Simulation summary

Calculations on tetragonal BaNa2SiS4 in I-42m with mBEEF yield a volume of 24.9 Å³ per atom. With PBEsol+DMFT, we obtain for hexagonal NiRh2Mo3 in P-6m2 a computed band gap of 0.00 eV. With GAM, we obtain for rhombohedral Sb3Se2 in R-3m (-1.2% biaxial strain in the (0001) plane) a volume of 31.9 Å³ per atom. Calculations on orthorhombic Li2SiS3 in Cmc21 (at 8 GPa) with evGW0@PBEsol yield a computed smallest direct gap of 5.097 eV. Calculations on monoclinic Pb2Na2S3 in C2/m with DFT (PBEsol) yield a hole mass (harmonic mean over directions) of 0.403 m_e, a shear modulus (Hill average) of 13.89 GPa, a Young's modulus (Hill average) of 35.12 GPa, a Poisson's ratio (Hill average) of 0.265 and a longitudinal speed of sound in a polycrystal of 3.047 km/s. Calculations on cubic Cr2V in Fd-3m with HISS yield a density of states within about 0.2 eV of the Fermi level of 0.575 states/eV per atom. With r2SCAN meta-GGA, we obtain for orthorhombic TaBa2ScO6 in Amm2 a volume of 14.1 Å³ per atom. With r2SCAN meta-GGA, we obtain for orthorhombic In3RhPd5Gd3 in Imm2 a volume of 19.4 Å³ per atom.